Computed values

With r2SCAN meta-GGA, we obtain for an ordered substitutional alloy with Ti occupying 1/16 of the Cu sites in Cu (Fm-3m) (charge-neutral Cu15Ti supercell (Im-3m) under uniaxial tensile stress along [110]) a distance between the Cu-Cu neighbours that the load stretches most (at 10% tensile strain) of 2.830 Å.